{"compound": "trigonal TaPtS3Se", "space_group": "P3m1", "system": "substitutional Cl impurity at the S site (ClS) (site 2 of 3), 1-in-12 replacement", "method": "PBE+D3(BJ)", "density of states within about 0.4 eV of the Fermi level [states/eV per atom]": 0.410}